PtP2 (R-3m) | r2SCAN+D4 | calculated E_gap: 0.0 eV
Sr₃WO₆ (P2₁/c, no. 14) | DFT-HSE06 | calculated E_gap: 4.6 eV
MnAg₃ (P4/nmm, no. 129) | DFT-r2SCAN | calculated E_gap: 0.0 eV
Ca2BeN2 (I4/mmm) | DFT-r2SCAN | calculated E_gap: 1.5 eV
La₃MnO₇ (Cmcm, no. 63) | DFT-HSE06 | calculated E_gap: 0.0 eV
Au₂InGaTe₄ (I222, no. 23) | DFT-HSE06 | calculated E_gap: 1.2 eV
Rb₂SnSiTe₄ (P2₁/c, no. 14) | DFT-HSE06 | calculated E_gap: 1.8 eV
Sc4Os6AlSi (P-3m1) | DFT-r2SCAN | calculated E_gap: 0.0 eV
GaGeSbO₆ (P4₂nm, no. 102) | DFT-HSE06 | calculated E_gap: 3.3 eV
K₂NaAgAl₄S₈ (P-1, no. 2) | DFT-HSE06 | calculated E_gap: 3.6 eV
NaBO2 (R-3m) | DFT-HSE06 | calculated E_gap: 6.0 eV
NaW2N3 (R-3m) | DFT-r2SCAN | calculated E_gap: 0.0 eV
Cs₃AuSi₄ (Pmmn, no. 59) | DD-r2SCANH with spin-orbit coupling | calculated E_gap: 1.4 eV
Li2CdZnGa6As8 (Pmm2) | DFT-HSE06 | calculated E_gap: 0.9 eV
Sc₂Si₄O₁₁ (P2₁/c, no. 14) | DFT-r2SCAN | calculated E_gap: 5.5 eV
Ba₄ZnGa₁₂Sn₄P₆ (I-43m, no. 217) | DFT-HSE06 | calculated E_gap: 0.9 eV
Ti₃Nb₂N₄ (P-3m1, no. 164) | DFT-r2SCAN | calculated E_gap: 0.0 eV
KTlSe (Pbcm, no. 57) | DD-r2SCANH with spin-orbit coupling | calculated E_gap: 1.5 eV
Be₂SiP₂Se (I-4m2, no. 119) | TASK | calculated E_gap: 1.9 eV
Al₂Mo₃O₁₂ (Pbcn, no. 60) | DFT-HSE06 | calculated E_gap: 5.3 eV
ordered Sn₀.₅Ge₀.₅Te (R3m, no. 160) | DFT-HSE06 | calculated E_gap: 0.7 eV
CoFeO₃ (Pnma, no. 62) | r2SCAN+U | calculated E_gap: 1.6 eV
ScTa₂N₃ (P6₃/mmc, no. 194) | DFT-r2SCAN | calculated E_gap: 0.0 eV
Tb₅S₇ (C2/m, no. 12) | r2SCAN+rVV10 (remark: 4f levels left out) | calculated E_gap: 0.0 eV